Computed values

MnSc4Cr5ReO28 [P1] by r²SCAN+rVV10 -> formation energy per atom -2.2 eV/atom
Ba12Zn12ZrSnS28 [I4/m], (1 0 0) facet by r2SCAN -> surface energy γ 0.6 J/m2
LuZn3AuO5 [R3m], elements: metals by r2SCAN -> E_form of the lowest-energy stoichiometric antisite pair 1.10 eV
MgAl2ON2HF [P-3m1] by HSE06 -> computed energy band gap 0.5 eV
2H-tantalum disulfide by r²SCAN+D4 (remark: the magnetic order is undecided) -> magnetic moment 0.2 Bohr magnetons per atom
Ce2AlN3 [C2/c] by HSE06 -> computed energy band gap 1.6 eV
Y2(CN2)3 [C2/m] by DD-RSH-CAM with spin-orbit coupling -> computed energy by which the lowest direct gap exceeds the band gap with the DD-RSH-CAM functional 0.22 eV
Cu2HgGeTe2S2 [Fmm2] by r2SCAN -> formation energy per atom -0.2 eV/atom
AuPO4 (gold(III) phosphate) [P4/n] by r²SCAN+D4 -> calculated density 5.98 g/cm³, E_hull (compound itself excluded from the hull) 31 meV atom⁻¹
Gd8AgGa7O24 [P-1] by r2SCAN -> elastic shear modulus 77 GPa, elastic modulus 203 GPa
Na3LaH2O2 [Pmma] by r2SCAN -> mean atomic volume 15 A^3/atom
CsZr27Bi18N18 [P3m1] by r2SCAN -> elastic shear modulus 16 GPa, elastic modulus 42 GPa